DFT results

Sn₅PbTe₆ in P3̄1m
functional: DFT (LDA)
remark: doubtful: it includes the strain energy of another functional's geometry
mixing enthalpy with respect to P63/mmc PbTe and P63/mmc SnTe: 1.333 meV per atom

SnPb₅Te₆ in P3̄1m
functional: LAK
mixing enthalpy with respect to P63/mmc PbTe and P63/mmc SnTe: 1.784 meV per atom